Formula; System; Method; Remark; Result
gaseous Au(C2H4); name: (ethylene)gold; binary-encounter-Bethe (BEB) theory on Hartree-Fock orbitals with an ωB97M-V threshold; "not checked against measurements; Hartree-Fock's electronic state may differ from DFT's"; "⟨σ_ion v⟩ for Maxwellian electrons at kT_e = 2 eV 8.9e-16 m³/s; ⟨σ_ion v⟩ for Maxwellian electrons at kT_e = 3 eV 4.5e-15 m³/s; ⟨σ_ion v⟩ for Maxwellian electrons at kT_e = 5 eV 2.1e-14 m³/s; ⟨σ_ion v⟩ for Maxwellian electrons at kT_e = 10 eV 9e-14 m³/s"
gas-phase reaction SeMe2 + H2O → SeMe(OH) + CH4; -; ωB97M-V//PBE0-D3(BJ); not checked against measurements; "ΔH_rxn at 298 K 46.7 kJ/mol; free energy change ΔG for the reaction at 298 K, 1 bar 46 kJ/mol; free energy change ΔG for the reaction at 500 K, 1 bar 46 kJ/mol; free energy change ΔG for the reaction at 700 K, 1 bar 47 kJ/mol"
the gas-phase reaction GaMe2(NH2) → GaMe(NH2) + Me; -; a collision-limit estimate on PBE0-D3(BJ); not checked against measurements; "common logarithm of an upper bound on the high-pressure-limit rate constant in s⁻¹ at 200 °C -16.0; common logarithm of an upper bound on the high-pressure-limit rate constant in s⁻¹ at 300 °C -10.0; common logarithm of an upper bound on the high-pressure-limit rate constant in s⁻¹ at 400 °C -5.8"
anatase-phase TiO2 with 2 Ti replaced by In and 2 O replaced by Cl in a cell of 8 formula units; lowest arrangement found, stress-free; HSE06 on r²SCAN+rVV10 geometries; "the same calculation in r2SCAN+rVV10 missed its lab check; the anatase cell is probably only metastable; these methods wrongly put other TiO2 phases below rutile"; E − E_rutile -64.9 meV per formula unit